{"compound": "antimony(III) telluride", "space_group": "R-3m, no. 166", "system": "two-dimensional structure, 1 monolayer", "method": "PBEsol+D3(BJ)", "CBM depth below vacuum [eV]": 4.02}
{"compound": "BiSb3Te6", "system": "two-dimensional structure", "method": "DFT (PBEsol)", "CBM depth below vacuum [eV]": 4.35}
{"compound": "chalcopyrite silver thiogallate (110) surface", "system": "4.1-Å-thick slab", "method": "DFT-LDA", "CBM depth below vacuum [eV]": 4.12}
{"compound": "GaSe", "system": "sheet", "method": "revPBE+D3(BJ)", "CBM depth below vacuum [eV]": 3.54}